* trigonal RaCoTeO6 (P312, No. 149): DFT (r2SCAN) cell length a 5.070 Å, c-axis length 6.021 Å
* triclinic K2AsHF6 (P1, No. 1), neutral vacant F site (VF) (site 4 of 6), supercell of 30 atoms: DFT (PBEsol) calculated largest energy gap near the Fermi level 2.999 eV, calculated ε(lowest unoccupied) − ε(highest occupied) 0.867 eV
* trigonal Cd2HgS3(11-20) slab (P3m1, No. 156), 6.2-Å-thick slab: SCAN E_vac − E_CBM 4.32 eV
* tetragonal Mg2IrSi2 (P4/mbm, No. 127), neutral vacant Mg site (VMg), supercell of 40 atoms: DFT (LDA) N(E) within ~0.4 eV of EF 0.247 states/eV per atom
* tetragonal AgHg2BSe4 (I-4, No. 82): HSE12 electron effective mass m* 0.09 m_0
* rhombohedral Sc2Pd2Sn(0001) slab (R-3m, No. 166), 4.9-Å-thick slab: DFT (LDA) N(E) within ~0.2 eV of EF 0.992 states/eV per atom
* triclinic CuPtF6 (P-1, No. 2), Sb incorporated on the Cu sublattice (SbCu) (site 1 of 2), site fraction 1/6: DFT (r2SCAN) cell length a 5.052 Å, lattice parameter b 4.951 Å, c-axis length 9.831 Å, avg. dopant–NN distance (6 neighbors) 2.176 Å, volume change per atom 4.782 %
* tetragonal Mn4FeAl5(1 1 0) slab (P4/mmm, No. 123), 7.9-Å-thick slab: DFT (PBEsol) N(E) within ~0.2 eV of EF 0.854 states/eV per atom, spin polarization around the Fermi energy -18.65 %, maximum spin magnetic moment on a single atom 2.842 Bohr magnetons
* orthorhombic LaO2(0 1 0) slab (Amm2, No. 38), 5.6-Å-thick slab: DFT (PBEsol) ionisation energy 4.75 eV
* tetragonal YMn2Si2(1 0 0) slab (I4/mmm, No. 139), 3.8-Å-thick slab: vdW-DF-C09 (remark: doubtful) spin polarization around the Fermi energy -26.46 %
* orthorhombic Cd2HgSe3 (Imm2, No. 44), As incorporated on the Hg sublattice (AsHg), site fraction 1/5: hybrid DFT (HSE06) (remark: doubtful: it includes the strain energy of another functional's geometry) ΔE_sub 2.48 eV
* hexagonal La2Cu3Ga6 (P-62m, No. 189): r2SCAN+SOC N(E) within ~0.4 eV of EF 0.479 states/eV per atom
* monoclinic La2Cu2O5(1 0 0) slab (C2/m, No. 12), 18.3-Å-thick slab: OFR2 calculated band gap Eg 0.00 eV
* monoclinic Ba2SrB2O6 (C2/m, No. 12), neutral Cu interstitial (Cu(i)), supercell size: 33 atoms, reference: pure elements: r2SCAN+rVV10 formation energy 4.68 eV
* cubic TiMnRhGe(1 1 0) slab (F-43m, No. 216), 10.5-Å-thick slab: hybrid DFT (HSE06) (remark: doubtful) maximum spin magnetic moment on a single atom 3.892 Bohr magnetons
* monoclinic CoNi4Cu5(1 0 0) slab (C2/m, No. 12), 18.6-Å-thick slab: DFT (r2SCAN) magnetic moment per atom 0.39 μB/atom